Calculated properties

We ran r²SCAN-D4//ωB97X-D3(BJ) on the dissociative attachment process e + AlCl2(SH) → Cl + AlCl(SH)⁻ in the gas phase (remark: not checked against measurements) and found that its thermochemical threshold energy at 0 K is 2.97 eV.

When a C atom (bonded to 2 H, O and C) of gaseous 2,2,2-trifluoroethanol (CF3CH2OH) (isolated-molecule calculation) is calculated with r²SCAN on r²SCAN+rVV10 geometries, the Bader charge of C (ground state) is 0.60 e and the Bader charge of C (with the core hole, counting its charge) is -0.53 e.

We ran r²SCAN on YCoAl2 (space group No. 63) (axes a < c < b) and found that its lattice constant a is 4.004 Å, its lattice constant b is 10.137 Å and its lattice constant c is 6.957 Å.

We ran r²SCAN on r²SCAN+rVV10 geometries on an F atom (bonded to 3 Mo of the surface) of adsorbed atomic F on Mo(110) with half a monolayer of O adsorbed at three-fold hollows in a (2×1) pattern (coverage 0.89 × 10¹⁴ cm⁻²) and found that its Bader charge of F (ground state) is -0.71 e, its Bader charge of F (with the core hole, counting its charge) is -0.06 e and its adsorbate's gain of Bader electrons with the core hole (which overstates the charge transfer) is 0.35.